Simulation summary

Compound	Space group	Case	Theory	Remark	Result
MgY2O4	Imma	Zr substituting for Y (6-fold site), 1 in 8	PBEsol	doubtful	M_tot per cell 0.217 Bohr magnetons; largest local spin magnetic moment μ_spin 0.053 Bohr magnetons
tetragonal CuMgCa(100) surface	P4/nmm, no. 129	thickness t = 4.2 Å	PET-OMat-S (machine-learned potential)	-	specific surface energy 0.63 J m-2
tetragonal NbYSi	I4/mmm, no. 139	-	PBEsol+DMFT	-	largest lasting magnetic moment of any d shell in the paramagnetic regime 0.126 Bohr magnetons; largest instantaneous d-electron local moment 1.731 Bohr magnetons; ratio of the quasiparticle effective mass to the band mass 1.041
orthorhombic Ta3B4	Immm, no. 71	Bi replacing Ta (BiTa) (7-fold site), 1-in-15 replacement	r²SCAN	-	energy of substitution 8.01 eV
orthorhombic RuNb3	Immm, no. 71	-	r²SCAN	-	E_form -0.23 eV atom⁻¹
orthorhombic AgNi4La2Ge3	C222, no. 21	As replacing Ge (AsGe) (4-fold site), 1-in-9 replacement	r²SCAN	-	energy of substitution -0.72 eV
orthorhombic Ga2ZnSr(110) surface	Cmcm, no. 63	thickness t = 8.5 Å	HSE06	doubtful: it includes the strain energy of another functional's geometry	specific surface energy 0.71 J m-2
tetragonal Ga2BAs3	I-4m2, no. 119	-	HISS	-	computed bandgap 1.60 eV
V7SiAl4C4	Aem2	far pair	LAK	-	near-Fermi-level density of states (DOS, window half-width ≈ 0.4 eV) 0.515 states/eV per atom
monoclinic In3AlScYTe6	C2, no. 5	-	r²SCAN	-	computed bandgap 0.00 eV
tetragonal AuBa2Sb	P4/mmm, no. 123	Sr replacing Ba (SrBa), x_Sr = 12.5%	HSE06	-	near-Fermi-level density of states (DOS, window half-width ≈ 0.4 eV) 0.293 states/eV per atom
rhombohedral AuSr8N4	R-3m, no. 166	-	PBEsol	-	near-Fermi-level density of states (DOS, window half-width ≈ 0.4 eV) 0.265 states/eV per atom
triclinic Ta2Cr2C3	P-1, no. 2	neutral interstitial Cr (Cr_{i}), 35-atom supercell, referenced to the pure elements	PBEsol	doubtful: it relaxed to a cell whose proportions differ from the given one's by over 8%	formation energy 4.26 eV
tantalum dihydride	-	(111) thin film, about 10 Å thick, with oxygen in place of the outermost hydrogen	PBEsol	-	z_max − z_min of the atomic positions 9.888 Å; distance from a substituent to the closest unsubstituted atom of the slab 2.094 Å
W2SeTe3	-	vanadium replacing W (next to 2 Se and 4 Te) in a sheet, 1-in-12 replacement	HSE06	doubtful: it includes the strain energy of another functional's geometry	energy of substitution -0.37 eV
monoclinic AgTeSe4	P2/c, no. 13	-	PBEsol	-	lattice parameter a 4.883 Å; lattice parameter b 7.855 Å; unit cell dimension c 8.783 Å; crystal density 5.778 g/cc; average nearest-neighbor distance 2.534 Å; conventional unit cell angle β 109.8 degrees